formula	space group	system	experiment	method	remark	result
GaB₅N₅As	P3m1	-	-	DFT (LDA)	doubtful: it includes the strain energy of another functional's geometry	formation energy -0.5 eV/atom
Zn2GeP2Br2	C2	on the lattice of Zn2GeP2I2	-	HSE06@PBE	-	computed minimum direct band gap 1.776 eV
AuCd₃	Pm3̄m	+1.6% isotropic strain within the (001) plane	-	vdW-DF-cx	-	density of states N(E) averaged over approximately E_F ± 0.2 eV 0.290 states/eV per atom
NbW₂Mo₃	C2/m	-0.8% isotropic strain within the (010) plane	-	PET-MAD-S 1.6 (machine-learned potential)	-	V/N 16 Å3/atom
Hf₄TiC₅	Immm	+0.8% isotropic strain within the (100) plane	-	MACE-MPA-0 (machine-learned potential)	-	V/N 12 Å3/atom
beta-NaHSO₄	-	-	NaHSO4 (triclinic, P-1): formation enthalpy -1105 kJ/mol (298 K)	LAK	doubtful: it includes the strain energy of another functional's geometry	formation energy -1.7 eV/atom
HfZrGeO₆	P3m1	-	-	DFT-PBEsol	-	formation energy -2.7 eV/atom
SnSi4Ge5	I-4	+1.6% uniaxial strain along [001]	-	GFN1-xTB (tight binding)	-	directional harmonic mean hole mass ⟨1/m_h*⟩⁻¹ 0.180 m0; E_strain 1.390 meV per atom; uniaxial stress (tension positive) 1.177 GPa